DFT (PBEsol) predicts that the band of the Si-O stretch of OH bonded to Si (mixed with the bend of OH bonded to Si; motion of the slab's own bonds; the higher in wavenumber of 2 such; one mode per cell) at the reacting site before the step O-SiMe3* + ZrCp(NMe2)3 → O-Zr(C5H5)(NMe2)2* + SiMe3(NMe2) (earlier: SiMe3(NMe2) binds at O-H and loses NMe2 as HNMe2) on low-cristobalite SiO2(101) (single-silanol coverage: 4.9 nm⁻²) (A_cell = 1.6 nm²) (remark: such values missed their lab check in r2SCAN+rVV10) has an ω_harm of 928 1/cm.